Relaxed structures from a DFT study of B on Ga's site at the As core of the Lomer edge dislocation in GaAs (F-43m)

They can include metastable forms and reference structures, such as a clean host or a free molecule. Learned potentials proposed many of the starting structures, and made any amorphous part.

The defect in the dipole's cell (As280BGa279), relaxed in r2SCAN:
560
Lattice="19.9079 -20.1493 -2.0116 19.9108 20.1493 1.9971 0 0 16.0337" pbc="T T T"
Ga 20.443 -12.24 -0.084
Ga 19.947 -17.983 -0.015
As 18.1 -16.46 -0.045
As 22.018 -16.514 -0.043
Ga 24.431 -12.285 -0.01
Ga 16.545 -12.14 -0.004
Ga 12.63 -11.977 -0.004
As 26.509 -10.886 -0.012
As 18.533 -10.757 -0.006
As 22.454 -10.814 -0.009
As 10.615 -10.672 -0.004
As 14.638 -10.678 -0.006
Ga 8.634 -6.674 -0.005
Ga 12.603 -6.68 -0.008
Ga 16.519 -6.597 -0.026
Ga 20.366 -6.484 -0.01
Ga 24.358 -6.5 -0.027
Ga 28.461 -6.385 -0.014
Ga 32.58 -6.379 -0.013
As 10.62 -5.366 -0.006
As 6.729 -5.22 -0.004
As 14.522 -5.247 -0.015
As 18.356 -5.046 -0.011
As 22.315 -5.037 -0.013
As 26.341 -4.996 -0.019
As 34.692 -4.975 -0.013
As 30.52 -4.858 -0.013
Ga 9.402 -1.238 -0.005
Ga 11.837 -1.244 -0.005
Ga 5.552 -0.815 0
Ga 15.679 -0.827 -0.007
Ga 1.538 -0.736 -0.002
Ga 19.691 -0.747 -0.008
Ga 23.727 -0.703 -0.01
Ga 37.325 -0.694 -0.014
Ga 27.817 -0.625 -0.011
Ga 33.236 -0.617 -0.012
As 19.552 -19.387 1.991
Ga 18.301 -15.085 1.987
Ga 22.251 -15.131 1.989
As 20.33 -13.656 1.957
As 24.346 -13.736 1.994
As 16.477 -13.518 1.999
Ga 18.533 -9.365 1.999
Ga 22.452 -9.37 1.996
Ga 26.5 -9.398 1.993
Ga 10.613 -9.329 2
Ga 14.626 -9.334 1.999
As 8.604 -8.012 2.002
As 12.624 -8.017 1.999
As 16.581 -7.94 1.998
As 20.471 -7.903 1.997
As 24.462 -7.936 1.994
As 28.51 -7.878 1.993
Ga 10.617 -4.033 1.998
Ga 6.845 -3.858 2.001
Ga 14.396 -3.879 1.991
Ga 18.16 -3.633 1.995
Ga 22.129 -3.604 1.993
Ga 26.213 -3.534 1.988
Ga 34.831 -3.518 1.992
Ga 30.523 -3.363 1.992
As 8.795 -2.513 1.999
As 12.448 -2.524 1.996
As 5.12 -2.208 2.003
As 16.112 -2.22 1.996
As 20.048 -2.155 1.995
As 24.056 -2.124 1.993
As 36.992 -2.113 1.99
As 28.216 -2.033 1.991
As 32.83 -2.021 1.992
Ga 8.18 1.912 2.001
Ga 13.05 1.906 1.999
Ga 4.032 2.134 1.984
Ga 17.179 2.095 1.997
Ga 21.192 2.143 1.996
Ga 25.129 2.203 1.995
Ga 35.946 2.235 1.975
Ga 28.794 2.679 1.994
Ga 32.262 2.681 1.993
As 10.615 3.107 2
As 6.236 3.472 2
As 14.992 3.465 1.999
As 19.097 3.582 1.997
As 23.068 3.635 1.996
As 26.771 3.93 1.994
As 34.282 3.937 1.993
As 30.528 4.277 1.992
Ga 8.598 7.718 2.001
Ga 12.633 7.718 2
Ga 16.71 7.866 1.998
Ga 20.703 7.9 1.997
Ga 24.597 8.008 1.995
Ga 28.511 8.172 1.994
As 10.615 9.242 2
As 14.63 9.265 1.999
As 18.689 9.337 1.998
As 22.61 9.397 1.996
As 26.503 9.472 1.995
Ga 24.645 13.589 1.994
Ga 16.764 13.682 1.999
Ga 20.775 13.676 1.997
As 18.823 15.125 1.998
As 22.787 15.116 1.996
Ga 19.949 -17.993 4.001
As 18.079 -16.495 4.001
As 22.038 -16.55 4
Ga 20.438 -12.25 4
Ga 24.433 -12.285 3.999
Ga 16.542 -12.142 4.002
Ga 12.628 -11.977 4.003
As 26.512 -10.886 3.998
As 18.53 -10.758 4.002
As 22.452 -10.816 3.999
As 10.613 -10.672 4.004
As 14.636 -10.679 4.003
Ga 8.63 -6.67 4.007
Ga 12.597 -6.676 4.004
Ga 16.499 -6.569 4.003
Ga 20.367 -6.479 4
Ga 24.376 -6.474 3.999
Ga 28.468 -6.381 3.998
Ga 32.583 -6.377 3.997
As 10.615 -5.362 4.005
As 6.725 -5.215 4.008
As 14.506 -5.229 4.004
As 18.355 -5.042 4.001
As 22.318 -5.032 4
As 26.354 -4.981 3.998
As 34.694 -4.973 3.997
As 30.525 -4.855 3.998
Ga 11.841 -1.251 4.004
Ga 9.404 -1.24 4.004
Ga 5.546 -0.802 4
Ga 15.678 -0.83 4.002
Ga 1.538 -0.727 4.004
Ga 19.691 -0.75 4.001
Ga 23.727 -0.705 3.999
Ga 37.325 -0.688 3.992
Ga 27.815 -0.63 3.998
Ga 33.242 -0.613 3.993
As 7.755 0.53 4.005
As 13.483 0.524 4.003
As 3.667 0.722 3.995
As 17.554 0.689 4.001
As 21.585 0.739 4
As 25.621 0.813 4
As 35.443 0.838 3.985
As 29.282 1.337 3.997
As 31.771 1.345 3.997
Ga 10.617 4.632 4.004
Ga 6.402 4.912 4.005
Ga 14.831 4.908 4.003
Ga 18.884 5.006 4.001
Ga 22.851 5.052 4
Ga 26.68 5.304 3.998
Ga 34.373 5.31 3.998
Ga 30.525 5.577 3.997
As 8.582 6.213 4.005
As 12.652 6.213 4.004
As 16.795 6.411 4.002
As 20.813 6.476 4.001
As 24.665 6.629 3.999
As 28.515 6.836 3.998
As 32.534 6.838 3.997
Ga 10.617 10.746 4.004
Ga 14.643 10.756 4.004
Ga 18.689 10.784 4.003
Ga 22.612 10.792 4
Ga 26.514 10.819 3.999
As 16.679 12.222 4.003
As 24.563 12.221 4
As 12.63 12.274 4.004
As 20.671 12.253 4.002
Ga 22.981 16.53 4
Ga 19.012 16.558 4.002
As 21.093 18.008 4.001
As 19.552 -19.386 6.011
Ga 18.301 -15.085 6.015
Ga 22.251 -15.131 6.011
As 20.33 -13.656 6.044
As 24.346 -13.736 6.003
As 16.477 -13.518 6.006
Ga 18.533 -9.365 6.005
Ga 22.452 -9.371 6.002
Ga 26.5 -9.398 6.003
Ga 10.614 -9.33 6.009
Ga 14.626 -9.334 6.007
As 8.605 -8.014 6.01
As 12.624 -8.017 6.008
As 16.581 -7.94 6.008
As 20.471 -7.903 6.004
As 24.462 -7.936 6.003
As 28.51 -7.878 6.002
Ga 10.616 -4.032 6.011
Ga 14.395 -3.878 6.017
Ga 6.839 -3.847 6.01
Ga 18.159 -3.632 6.008
Ga 22.129 -3.604 6.006
Ga 26.213 -3.533 6.009
Ga 34.832 -3.515 6.001
Ga 30.525 -3.36 6.003
As 8.795 -2.51 6.009
As 12.447 -2.523 6.013
As 5.114 -2.191 6.011
As 16.111 -2.22 6.008
As 20.048 -2.155 6.007
As 24.056 -2.123 6.006
As 36.993 -2.107 5.999
As 28.216 -2.032 6.006
As 32.834 -2.016 6.001
Ga 8.182 1.912 6.01
Ga 13.051 1.906 6.006
Ga 4.047 2.111 6.011
Ga 17.18 2.094 6.005
Ga 21.191 2.142 6.004
Ga 25.128 2.203 6.004
Ga 35.933 2.217 5.998
Ga 28.793 2.677 6.001
Ga 32.261 2.683 6.001
As 10.617 3.106 6.008
As 6.239 3.47 6.01
As 14.992 3.465 6.007
As 19.097 3.581 6.005
As 23.067 3.634 6.004
As 26.77 3.929 6.002
As 34.283 3.935 6
As 30.524 4.276 6.001
Ga 8.601 7.717 6.009
Ga 12.634 7.718 6.008
Ga 16.711 7.865 6.007
Ga 20.703 7.9 6.005
Ga 24.596 8.008 6.003
Ga 28.51 8.171 6.002
As 10.617 9.242 6.009
As 14.631 9.265 6.008
As 18.689 9.337 6.007
As 22.61 9.397 6.004
As 26.502 9.472 6.003
Ga 24.643 13.592 6.004
Ga 16.766 13.683 6.008
Ga 20.774 13.678 6.006
As 18.824 15.128 6.007
As 22.786 15.119 6.006
Ga 19.947 -17.983 8.017
As 18.1 -16.46 8.046
As 22.018 -16.514 8.043
Ga 24.431 -12.285 8.008
Ga 16.545 -12.141 8.009
Ga 12.631 -11.977 8.011
As 26.509 -10.886 8.008
As 18.533 -10.757 8.01
As 22.454 -10.814 8.007
As 10.615 -10.673 8.013
As 14.638 -10.679 8.011
Ga 8.633 -6.672 8.014
Ga 12.603 -6.679 8.015
Ga 16.518 -6.597 8.032
Ga 20.365 -6.484 8.01
Ga 24.358 -6.5 8.024
Ga 28.461 -6.385 8.009
Ga 32.58 -6.378 8.006
As 10.62 -5.365 8.014
As 6.727 -5.217 8.011
As 14.522 -5.247 8.022
As 18.355 -5.046 8.013
As 22.315 -5.036 8.012
As 26.341 -4.996 8.015
As 34.693 -4.974 8.004
As 30.521 -4.857 8.007
Ga 9.4 -1.236 8.014
Ga 11.836 -1.243 8.014
Ga 5.544 -0.801 8.022
Ga 15.679 -0.826 8.011
Ga 1.537 -0.727 8.02
Ga 19.691 -0.746 8.01
Ga 23.727 -0.702 8.009
Ga 37.325 -0.688 8.006
Ga 27.817 -0.624 8.008
Ga 33.242 -0.612 8.008
As 7.751 0.532 8.015
As 13.483 0.526 8.012
As 3.666 0.723 8.028
As 17.555 0.692 8.01
As 21.585 0.742 8.009
As 25.621 0.814 8.009
As 35.443 0.839 8.012
As 29.283 1.34 8.007
As 31.772 1.346 8.005
Ga 10.617 4.632 8.013
Ga 6.402 4.912 8.014
Ga 14.831 4.908 8.011
Ga 18.884 5.006 8.009
Ga 22.851 5.052 8.009
Ga 26.68 5.304 8.006
Ga 34.373 5.31 8.003
Ga 30.525 5.577 8.006
As 8.582 6.213 8.013
As 12.652 6.213 8.012
As 16.795 6.411 8.011
As 20.813 6.475 8.009
As 24.665 6.629 8.007
As 28.516 6.836 8.006
As 32.534 6.838 8.004
Ga 10.617 10.746 8.013
Ga 14.643 10.756 8.012
Ga 18.688 10.783 8.011
Ga 22.612 10.791 8.008
Ga 26.514 10.818 8.007
As 16.678 12.222 8.012
As 24.563 12.22 8.007
As 12.63 12.274 8.013
As 20.671 12.252 8.01
Ga 22.98 16.538 8.009
Ga 19.013 16.563 8.01
As 21.092 18.017 8.009
Ga 20.444 -12.24 8.085
As 19.553 -19.397 10.014
As 24.345 -13.74 10.01
As 16.474 -13.515 10.014
Ga 22.399 -9.432 10.047
Ga 26.48 -9.403 10.017
Ga 30.515 -9.404 10.011
Ga 10.62 -9.332 10.019
Ga 14.636 -9.339 10.02
As 8.609 -8.016 10.018
As 12.632 -8.022 10.019
As 16.616 -7.982 10.039
As 24.423 -7.977 10.034
As 20.466 -7.908 10.015
As 28.497 -7.883 10.013
Ga 10.617 -4.031 10.017
Ga 6.844 -3.858 10.016
Ga 14.392 -3.873 10.018
Ga 18.161 -3.63 10.015
Ga 22.128 -3.602 10.014
Ga 26.214 -3.53 10.012
Ga 34.831 -3.518 10.009
Ga 30.523 -3.362 10.01
As 8.794 -2.512 10.017
As 12.445 -2.52 10.017
As 5.119 -2.207 10.018
As 16.111 -2.219 10.015
As 20.048 -2.152 10.014
As 24.056 -2.123 10.013
As 36.992 -2.113 10.007
As 28.217 -2.03 10.011
As 32.83 -2.02 10.009
Ga 8.179 1.912 10.019
Ga 13.05 1.908 10.016
Ga 4.032 2.134 10.039
Ga 17.179 2.096 10.014
Ga 21.192 2.144 10.013
Ga 25.129 2.204 10.013
Ga 35.946 2.235 10.022
Ga 28.795 2.68 10.011
Ga 32.263 2.682 10.009
As 10.614 3.107 10.018
As 6.236 3.472 10.02
As 14.992 3.466 10.016
As 19.097 3.583 10.014
As 23.068 3.635 10.013
As 26.771 3.931 10.011
As 34.283 3.938 10.008
As 30.528 4.278 10.011
Ga 8.598 7.717 10.017
Ga 12.633 7.718 10.016
Ga 16.71 7.865 10.015
Ga 20.703 7.9 10.013
Ga 24.597 8.008 10.012
Ga 28.511 8.171 10.01
As 10.615 9.242 10.017
As 14.63 9.265 10.016
As 18.688 9.337 10.015
As 22.61 9.396 10.012
As 26.503 9.471 10.011
Ga 24.645 13.591 10.011
Ga 16.765 13.683 10.016
Ga 20.774 13.678 10.013
As 18.824 15.127 10.013
As 22.786 15.119 10.011
Ga 22.225 -15.078 10.063
Ga 18.339 -15.025 10.066
Ga 18.575 -9.428 10.051
As 20.352 -13.5 10.243
Ga 19.948 -17.997 12.018
As 22.043 -16.565 12.017
As 18.079 -16.497 12.018
Ga 24.339 -12.3 12.016
Ga 16.616 -12.152 12.019
B 20.417 -12.235 12.017
Ga 12.669 -11.978 12.02
As 22.214 -10.981 12.016
As 18.738 -10.926 12.018
As 26.444 -10.896 12.015
As 10.64 -10.678 12.021
As 14.695 -10.688 12.02
Ga 8.633 -6.673 12.022
Ga 12.601 -6.678 12.02
Ga 16.506 -6.583 12.02
Ga 20.365 -6.483 12.017
Ga 24.366 -6.488 12.015
Ga 28.461 -6.384 12.014
Ga 32.579 -6.379 12.013
As 10.618 -5.364 12.021
As 6.728 -5.22 12.021
As 14.513 -5.237 12.02
As 18.354 -5.044 12.018
As 22.315 -5.035 12.017
As 26.346 -4.989 12.015
As 34.692 -4.975 12.013
As 30.521 -4.857 12.014
Ga 9.402 -1.238 12.021
Ga 11.837 -1.244 12.021
Ga 5.552 -0.815 12.022
Ga 15.679 -0.826 12.019
Ga 1.538 -0.736 12.026
Ga 19.691 -0.745 12.018
Ga 23.726 -0.702 12.016
Ga 37.324 -0.694 12.012
Ga 27.817 -0.625 12.015
Ga 33.236 -0.617 12.013
As 7.752 0.529 12.023
As 13.483 0.527 12.02
As 3.674 0.701 12.025
As 17.554 0.692 12.018
As 21.585 0.742 12.017
As 25.621 0.814 12.017
As 35.436 0.828 12.012
As 29.283 1.34 12.015
As 31.771 1.345 12.014
Ga 10.615 4.633 12.022
Ga 6.402 4.91 12.024
Ga 14.83 4.909 12.02
Ga 18.884 5.007 12.019
Ga 22.851 5.053 12.018
Ga 26.681 5.305 12.016
Ga 34.374 5.306 12.012
Ga 30.529 5.579 12.015
As 8.576 6.214 12.022
As 12.649 6.213 12.021
As 16.794 6.411 12.019
As 20.813 6.476 12.018
As 24.666 6.63 12.016
As 28.518 6.837 12.015
As 32.54 6.839 12.013
Ga 14.638 10.756 12.02
Ga 18.687 10.783 12.019
Ga 22.613 10.792 12.016
Ga 26.517 10.818 12.016
As 16.676 12.221 12.02
As 24.565 12.22 12.015
As 12.624 12.272 12.021
As 20.671 12.252 12.017
Ga 22.981 16.53 12.017
Ga 19.012 16.558 12.019
As 21.092 18.009 12.017
As 20.352 -13.5 13.791
As 19.553 -19.397 14.022
Ga 22.225 -15.078 13.971
Ga 18.339 -15.024 13.97
As 24.346 -13.74 14.021
As 16.474 -13.515 14.025
Ga 18.575 -9.428 13.985
Ga 22.399 -9.432 13.984
Ga 26.481 -9.403 14.012
Ga 30.515 -9.404 14.017
Ga 10.62 -9.333 14.023
Ga 14.637 -9.339 14.019
As 8.61 -8.017 14.025
As 12.633 -8.023 14.021
As 16.616 -7.982 14
As 24.423 -7.977 13.997
As 20.466 -7.908 14.019
As 28.497 -7.884 14.016
Ga 10.617 -4.032 14.025
Ga 6.844 -3.858 14.025
Ga 14.392 -3.874 14.024
Ga 18.161 -3.63 14.021
Ga 22.128 -3.602 14.019
Ga 26.214 -3.53 14.018
Ga 34.83 -3.519 14.017
Ga 30.523 -3.363 14.018
As 8.794 -2.512 14.025
As 12.445 -2.52 14.025
As 5.12 -2.207 14.028
As 16.111 -2.219 14.023
As 20.048 -2.152 14.021
As 24.056 -2.123 14.02
As 36.991 -2.114 14.016
As 28.217 -2.03 14.019
As 32.829 -2.021 14.017
Ga 8.184 1.91 14.027
Ga 13.051 1.907 14.024
Ga 4.055 2.102 14.029
Ga 17.18 2.096 14.022
Ga 21.191 2.144 14.021
Ga 25.129 2.204 14.021
Ga 35.929 2.215 14.015
Ga 28.793 2.679 14.019
Ga 32.26 2.682 14.018
As 10.616 3.106 14.025
As 6.241 3.467 14.027
As 14.992 3.466 14.024
As 19.097 3.583 14.023
As 23.068 3.635 14.022
As 26.77 3.931 14.019
As 34.282 3.935 14.017
As 30.526 4.277 14.018
Ga 8.561 7.716 14.026
Ga 12.619 7.718 14.025
Ga 16.706 7.866 14.024
Ga 20.704 7.9 14.022
Ga 24.602 8.009 14.02
Ga 28.526 8.172 14.019
As 10.591 9.24 14.025
As 14.621 9.265 14.024
As 18.687 9.337 14.023
As 22.613 9.396 14.02
As 26.513 9.47 14.019
Ga 24.645 13.589 14.019
Ga 16.764 13.682 14.024
Ga 20.774 13.676 14.022
As 18.823 15.125 14.022
As 22.786 15.116 14.021
As 7.752 0.529 16.031
As 13.483 0.526 16.028
As 3.674 0.701 16.032
As 17.555 0.692 16.026
As 21.585 0.742 16.025
As 25.621 0.814 16.025
As 35.436 0.828 16.019
As 29.283 1.34 16.023
As 31.771 1.344 16.022
Ga 10.615 4.633 16.029
Ga 6.402 4.91 16.03
Ga 14.83 4.909 16.028
Ga 18.884 5.007 16.027
Ga 22.851 5.053 16.026
Ga 26.681 5.305 16.024
Ga 34.374 5.306 16.022
Ga 30.529 5.579 16.022
As 8.576 6.214 16.03
As 12.649 6.213 16.029
As 16.794 6.411 16.028
As 20.813 6.476 16.026
As 24.666 6.63 16.024
As 28.518 6.837 16.023
As 32.539 6.839 16.022
Ga 14.638 10.756 16.028
Ga 18.687 10.783 16.027
Ga 22.613 10.791 16.025
Ga 26.517 10.817 16.023
As 16.676 12.22 16.028
As 24.565 12.219 16.023
As 12.624 12.272 16.028
As 20.671 12.251 16.026
Ga 22.982 16.529 16.025
Ga 19.012 16.556 16.027
As 21.092 18.005 16.026
